Calculated properties

When Ge15Si8 (Pm-3n) is calculated with r2SCAN+rVV10, the enthalpy of formation is 0.09 eV/atom.

When CsSc16Te20 (cesium scandium telluride) (P-6m2) is calculated with r2SCAN+rVV10, the enthalpy of formation is -1.40 eV/atom.

We ran r2SCAN on ZrNbSi3Se (Cmcm) and found that its enthalpy of formation is -0.80 eV/atom.

When Ti8Nb3SbO26 (P1) is calculated with r2SCAN, the enthalpy of formation is -3.02 eV/atom.